{"formula": "molybdenum", "sg": "#229", "case": "(100) cleavage with Sc replacing Mo atoms at the fracture plane, 2.52 Sc per nm² or 1 per 4 primitive cells of the plane, neutral cell, cut between atomic planes 1.58 Å apart", "xc": "RPBE on rescaled r2SCAN geometries", "remark": "the same calculation in r2SCAN missed its lab check; may be of another magnetic state", "change in the relaxed work of separation per Sc atom (its segregation energy from the crystal to the new surface, negative if it embrittles) [eV]": -1.50, "relative change in the relaxed work of separation (from the pure crystal's) [%]": -10.0}